non-crystalline Ga2O3, O atom (bonded to 3 Ga; 3.61 Å from the defect) at interstitial H (charge -1; as a hydroxyl; nearest metals Ga at 2.4 Å, Ga at 2.4 Å, Ga at 2.5 Å, Ga at 3.0 Å and Ga at 3.2 Å)
functional: r²SCAN
remark: not checked against measurements; a learned potential made the glass; metals trap two of the electrons; without the cell's charged background, about 0.2 eV higher per unit of positive charge; with the core hole its sign may differ
initial-state oxygen 1s core-electron binding energy minus its mean value in the film without defects: 0.30 eV
initial-state oxygen 1s core-electron binding energy minus that of the same atom without the defect: -0.20 eV

aluminum nitride, Mg-on-Al substitution next to an O-on-N substitution, charge +1, spin 1/2, about Cs symmetry, nucleus: Al with 4 N at 1.87 to 1.91 Å, 1.91 Å from the atom with the most spin, mean of 2 alike
functional: r2SCAN on HSE06 geometries
remark: the isotropic part lacks core polarization
²⁷Al isotropic hyperfine coupling constant: -21.0 MHz
²⁷Al dipolar hyperfine coupling b (A∥ = a_iso + 2b): 0.57 MHz

gas-phase FeCl2(CO)⁺ production via e⁻ + FeCl2(CO)2 → FeCl2(CO)⁺ + CO + 2e⁻
functional: CCSD(T)//ωB97X-D3(BJ)
remark: not checked against measurements
0 K thermochemical threshold energy: 9.95 eV

tetragonal strontium titanate, Os-on-Ti substitution, charge +1, spin 3/2, about C1 symmetry, nucleus: O with 1 Os at 1.95 Å, 1 Ti at 1.98 Å and 2 Sr at 2.70 Å, 1.95 Å from the atom with the most spin, mean of 2 alike
functional: HSE06
remark: some of the distortion may be the host's own
¹⁷O isotropic hyperfine coupling constant: -1.65 MHz
A_dip(¹⁷O) (A∥ = A_iso + 2A_dip): 3.39 MHz
CQ(¹⁷O): -4.00 MHz
ηQ: 0.02
spin density integrated over the atom's Voronoi cell: 0.128 electrons
net s-electron spin within the atom's projector augmented-wave sphere: 0.001 electrons

SiH2Cl2* → SiH2Cl* + Cl* on CoSi2(111), Si-terminated, 1.3 iPr-amd nm⁻² precoverage, 1.49 nm² cell, iPr-amd: N,N'-diisopropylacetamidinate
functional: rev-vdW-DF2
remark: this method missed its lab check on clean surfaces' barriers
reaction barrier measured from the adsorbed reactant: 0.92 eV
reverse barrier referenced to the products adsorbed separately: 1.83 eV
TS energy vs. gas-phase reactant: 0.56 eV

the reaction Ir(C2H4)2(acac)* → Ir(CH3C(O)CC(CH3)O)(C2H4)2* + H* on Ir(211) precovered with 4.4 Al per nm², 1.82 nm² cell, acac: acetylacetonate
functional: rev-vdW-DF2
remark: the barrier may be far too high, as the path may not begin at the reactant's lowest pose
length of the breaking C-H bond in the transition state: 1.38 Å
ν‡ (magnitude of the imaginary frequency, fixed slab): 1026 cm-1
net charge on the adsorbate at the saddle point (Bader partitioning): -1.64 e
zero-point energy correction to the forward activation energy: -0.16 eV

amorphous Nb2O5, reaction Nb-O + CH3OH → Nb-OCH3 + H-O of one molecule with one Nb-O bond, at one 2.05 Å bond picked as typical, with the attacked Nb bonded to 7 O, and the leaving O to 2 Nb at an angle of 110° to the bond
functional: transition-state theory on r2SCAN+rVV10
remark: not checked against measurements; a learned potential made the glass; other bonds change too; may be several orders of magnitude too high; the search is unsure in glasses with a metal; the attacked bond doesn't fully break; no tunnelling or back reaction
log10 of the reaction rate per bond in s⁻¹ at 25 °C, in equilibrium with the gas at 1 bar: -9.6

H-covered diamond(001)-2×1, neutral Si atom on C's site, 1.01 nm² cell
functional: r2SCAN+rVV10
mean Si–host bond length ⟨d⟩ at a site in the outermost atomic layer: 1.85 Å
mean Si–host bond length d_avg at a site in the second atomic layer: 1.80 Å
mean Si–host bond distance at a third-layer site between the dimer rows: 1.76 Å
average Si bond length to host neighbours, layer 4 (between dimer rows): 1.75 Å
mean Si–host bond length at a layer-4 site under a dimer row: 1.71 Å
mean Si-host bond distance (Si in the 6th atomic layer): 1.72 Å

PtCl2(CO)2 adsorbate on the Si-terminated (011) surface of PtSi (axis setting b < a < c) precovered with 15.8 Si atoms per nm², lateral cell area: 1.58 nm²
functional: r2SCAN+rVV10//rev-vdW-DF2
remark: the same calculation in rev-vdW-DF2 missed its lab check on clean surfaces; the surface itself rearranges; an adsorbed state may be short-lived; the search may have missed a lower arrangement of the layer
Ead (negative = bound): -1.38 eV

cleavage by aqueous HCl of the Zr–N bond in a Zr(OH)3-NH2 cluster modeling the oxidized surface of zirconium nitride, 3 more waters included explicitly, 1 mol dm⁻³ etchant with its components already associated, metal first takes up the new ligand
functional: PBE0-D3(BJ)/SMD//B3LYP-D4
remark: this method missed its lab check; includes the metal's uptake of water; the metal may hold too few waters
second-transition-state Gibbs free energy relative to the reactant asymptote, Zr-O forms and Zr-N breaks, 25 °C: -68.4 kJ mol⁻¹

the reaction MoCl5* + Si* → MoCl4* + SiCl* on Mo(321) precovered with 5.4 Si per nm², 1.11 nm² cell
functional: harmonic transition-state theory on rev-vdW-DF2
remark: this method missed its lab check on clean surfaces' barriers; an adsorbed state may be short-lived; it may split as it lands; a lower minimum lies just before the saddle; may be too fast, as any rise to the separated fragments isn't counted
log10 k_fwd (s⁻¹ per site, unit coverages) at 200 °C: 12.7
log10 k_fwd (s⁻¹ per site, unit coverages) at 300 °C: 12.6
log10 k_fwd (s⁻¹ per site, unit coverages) at 400 °C: 12.6

interstitial H near the interface of SiO2 on Si0.75Ge0.25(110) strained to Si, 0.4 Å into the amorphous SiO2 from interface 1, bonded to 1 Si at charge +1, bonded to 1 Si at charge -1
functional: TASK
remark: one site in one model; its rebonding leaves an atom further out short of a bond; the same calculation in HSE06 missed its lab check
trap energy ET − EV for the +1/-1 transition, with respect to the Si0.75Ge0.25 valence band: 0.17 eV

oxidative addition reaction Ni(PF3)3 + CH4 → NiH(CH3)(PF3)3 in the gas phase
functional: r2SCAN-D4//ωB97X-D3(BJ)
remark: the same calculation in ωB97M-V missed its lab check on transition metals' reaction enthalpies; a species has a lower, rearranged form
enthalpy change from reactants to products at 298 K: 51.3 kJ mol⁻¹

gas-phase ligand-exchange reaction MoH(O)2Br + SiH4 → MoH2(O)2 + SiH3Br
functional: ωB97M-V//ωB97X-D3(BJ)
transmission coefficient κ (Eckart tunneling, highest TS, 100 °C): 1
transmission coefficient κ (Eckart tunneling, highest TS, 200 °C): 1
transmission coefficient κ (Eckart tunneling, highest TS, 300 °C): 1
transmission coefficient κ (Eckart tunneling, highest TS, 400 °C): 1

amorphous InGaZnO4 of low density (5.53 g/cm³), In atom (neighbours O at 2.08, 2.11, 2.12, 2.12 and 2.15 Å; nearest metal Zn at 3.05 Å; 4.89 Å from the defect) at an O vacancy holding one H (charge 0; as H on metal; the missing O was bonded to 1 In, 1 Ga and 1 Zn; nearest metals Ga at 1.7 Å, Zn at 2.2 Å, In at 2.6 Å, Zn at 3.1 Å and Zn at 3.5 Å)
functional: HSE06 on r2SCAN geometries
remark: a learned potential made the glass; this form is never the stable one in HSE06
s-channel spin population in the atom's projector augmented-wave sphere: 0.002 electrons
l = 1 projected spin population in the atom's PAW augmentation sphere: 0.000 electrons
net spin of d character in the atom's projector augmented-wave sphere: 0.001 electrons

CH2CH* → C2H2* + H*, Al/Cu-terminated θ-CuAl2(101)
functional: r2SCAN+rVV10//rev-vdW-DF2
remark: the same calculation in rev-vdW-DF2 missed its lab check
reaction barrier measured from the adsorbed reactant: 1.20 eV

*RhCl(CO)2 → *Rh(CO)2 + *Cl on Rh(211) predosed with boron to 10.3 atoms nm⁻², lateral cell area: 1.07 nm²
functional: harmonic transition-state theory on r2SCAN+rVV10//rev-vdW-DF2
remark: the same calculation in rev-vdW-DF2 missed its lab check on clean surfaces' barriers; it may split as it lands; the slab's lower magnetic state isn't used; may be too fast, as any rise to the separated fragments isn't counted
log10 of the rate constant of the forward reaction in s⁻¹ at 200 °C: 9.8
log10 of the rate constant of the forward reaction in s⁻¹ at 300 °C: 10.3
log10 of the rate constant of the forward reaction in s⁻¹ at 400 °C: 10.6

interstitial oxygen in amorphous indium gallium oxide (In:Ga = 1:5), site average
functional: r²SCAN
remark: a learned potential made the glass; not checked against measurements; a lower hop is often missed
lowest single-hop barrier (charge -2, the spare oxide ion moves on): 0.84 eV

monoclinic (P21/c) HfO2 with Ho on 18.8% of the cation sites and compensating vacancies on 4.69% of the O sites, stress-free, one quasi-random Hf26Ho6O61 cell
functional: HSE06
remark: not checked against measurements; 4f levels left out
calculated band gap Eg (counting any defect levels): 5.38 eV

bilayer of boron phosphide on WSSe (S-W-Se from the bottom) midway between AbA Bc and AbA Ca stacking, sites labeled bottom to top, uppercase for anions and lowercase for cations, strained to the same lattice parameter
functional: HSE06-D3(BJ) on r2SCAN+rVV10 geometries
remark: not checked against measurements; sensitive to the layer spacing, which this method didn't relax
energy relative to AbA Bc stacking: 41.41 meV per unit cell

surface-bound C2H5 on (210)-oriented HfSi (silicon termination, axial lengths b < c < a)
functional: RPBE//rev-vdW-DF2
remark: the same calculation in rev-vdW-DF2 missed its lab check
formation energy referenced to gas-phase CH4 and H2: 1.84 eV

diniobium nitride [P-31m, trigonal], vanadium-on-Nb substitution, chemical potentials bounded by the elemental phases or spontaneous vacancy formation, competing compounds not considered
functional: RPBE on r2SCAN geometries
remark: not checked against measurements
V impurity formation energy in the Nb-rich limit, referenced to bulk V: 0.28 eV
V impurity formation energy in the N-rich limit, referenced to bulk V: -0.94 eV

TiN(111)-Ti termination, bare, etch step HF(g) → F (on 3 Ti) + H (on 3 Ti) (HF breaking its H-F bond), A = 0.93 nm² per surface cell
functional: r2SCAN+rVV10
remark: its electronic state is in doubt; r2SCAN+rVV10's magnetism here may be an artefact
ZPE(TS) − ZPE(adsorbed state): -0.07 eV
difference in zero-point vibrational energy between the transition state and the separated reactants: -0.09 eV
ΔZPE of adsorption before reaction: -0.01 eV
ΔE_ZPE for the reaction, from isolated reactants to product: -0.03 eV

fluorinated anatase TiO2(001), with 4.7 terminal F per nm², after adsorbing 3.1 HF per nm², removal of one surface atom as TiF4(g), 1.28 nm² cell
functional: HSE06//r2SCAN+rVV10
remark: not checked against measurements; a rebuilt layer, which a real surface needn't reach; an upper bound
ΔE_removal at the most favorable site found, with any ligands drawn from the surface: 2.49 eV